r2SCAN with HSE06 band edges run on ordered Mg0.25Zn0.75Se (P-43m, No. 215), C substitutional on Se, ordered phase of the alloy (remark: a charge may not be stable; a further charge may be stable) finished: highest stable charge = 3 e